Calculated properties

r2SCAN and r2SCAN+rVV10 predicts that PbICl in Pnma has an ε_s of 68.4.
r2SCAN+U and HSE06 gives CoIn2SnO6 in R3 an ε_s of 11.7.
r2SCAN+U and PBEsol+U predicts that quadruple perovskite Fe4Cu3DyO12 in Im-3, #204 has an ε_s of 38.6.
r2SCAN meta-GGA predicts that LiNdGeO4 in Pbcn has an ε_s of 13.5.
r2SCAN meta-GGA predicts that orthorhombic ScTeO3F in Pnna, #52 has an ε_s of 12.2.
r2SCAN meta-GGA predicts that orthorhombic Al10Ge2O19 in Cmc2_1, #36 has an ε_s of 7.3.
r2SCAN and r2SCAN+rVV10 gives orthorhombic Cs2DyCl5 (cesium dysprosium chloride) in Pnma, #62 (remark: has imaginary modes) an ε_s of 6.7.
r2SCAN+U and HSE06 predicts that orthorhombic Mn2OF3 in Imma, #74 has an ε_s of 11.0.